We ran DFT-PBEsol on a neutral native P interstitial (P_i) in Al8NP7 in P-4m2, #115 (supercell size: 64 atoms, reference: pure elements) (remark: doubtful) and found that its defect formation energy is 2.61 eV.

When a neutral C interstitial in HfNi2Si3 in C2/m (48-atom cell, from the pure elements) is calculated with rev-vdW-DF2 (remark: doubtful: it includes the strain energy of another functional's geometry), the defect formation energy is 2.19 eV.

We ran DFT-PBEsol on a neutral N vacancy (VN) (next to 6 La) in La3Ni2N3P2 in I4/mmm, #139 (supercell size: 50 atoms, reference: pure elements) and found that its defect formation energy is 2.41 eV.

When a neutral In vacancy in Hf6PdIn2 in P-62m (27-atom cell, from the pure elements) is calculated with PET-OMat-S (machine-learned potential), the defect formation energy is 2.45 eV.

We ran rev-vdW-DF2 on a neutral S vacancy (VS) (site 1 of 4) in TiPtS4 in P-3m1, #164 (supercell size: 36 atoms, reference: pure elements) (remark: doubtful: it includes the strain energy of another functional's geometry) and found that its defect formation energy is 2.43 eV.

When a neutral Sr vacancy (VSr) in BaSrNCl in R3m, #160 (supercell size: 28 atoms, reference: pure elements) is calculated with DFT (r2SCAN), the defect formation energy is 4.20 eV.

We ran PET-OMat-S (machine-learned potential) on neutral interstitial N (N_i) in Zr5Si2As in Fmmm, #69 (supercell size: 32 atoms, reference: pure elements) and found that its defect formation energy is -2.11 eV.

We ran hybrid DFT (HSE06) on a neutral Mn interstitial in La2Zn3MnGe4 in P-4m2 (30-atom cell, from the pure elements) (remark: doubtful: it includes the strain energy of another functional's geometry) and found that its defect formation energy is 3.21 eV.